Computed values

1. amorphous gallium-zinc oxide (1:1 Ga:Zn), Ga atom (neighbours O at 1.82, 1.83 and 1.93 Å; H at 1.63 Å; nearest metal Ga at 3.05 Å; 1.63 Å from the defect) at an O vacancy holding one H (charge +1; as H on metal; the missing O was bonded to 1 Ga and 2 Zn; nearest metals Ga at 1.7 Å, Zn at 2.0 Å, Zn at 2.2 Å, Zn at 2.9 Å and Zn at 3.8 Å): LAK ΔSCF on r2SCAN geometries (remark: not checked against measurements; a learned potential made the glass; without the cell's charged background, about 0.2 eV higher per unit of positive charge) core-level Ga 2p binding-energy shift (relative to its element's mean in the defect-free film) 0.47 eV
2. amorphous Ga2O3, Ga atom (with a share of the trapped electrons; neighbours O at 1.91, 1.95 and 2.01 Å; nearest metal Ga at 2.45 Å; 1.63 Å from the defect) at an O vacancy with one H 2.5 Å away (charge -1; as H on metal; the missing O was bonded to 3 Ga; the metals nearest to the vacant site are Ga at 1.1 Å, Ga at 1.6 Å, Ga at 2.5 Å, Ga at 3.1 Å and Ga at 3.4 Å): LAK ΔSCF on r2SCAN geometries (remark: not checked against measurements; a learned potential made the glass; metals trap two of the electrons; without the cell's charged background, about 0.2 eV higher per unit of positive charge) core-level Ga 2p binding-energy shift (relative to its element's mean in the defect-free film) -0.02 eV
3. low-density a-InGaZnO₄ model with ρ = 5.24 g·cm⁻³, Ga atom (neighbours O at 1.80, 1.80, 1.81 and 1.97 Å; nearest metal In at 3.00 Å; 2.84 Å from the defect) at an O vacancy (charge +2; the missing O was bonded to 1 In and 2 Ga; nearest metals Ga at 2.0 Å, In at 2.6 Å, Zn at 2.8 Å, Ga at 2.8 Å and Ga at 3.2 Å): r2SCAN ΔSCF (remark: not checked against measurements; a learned potential made the glass; includes a lasting rearrangement of the glass; without the cell's charged background, about 0.2 eV higher per unit of positive charge) core-level Ga 2p binding-energy shift (relative to its element's mean in the defect-free film) -0.35 eV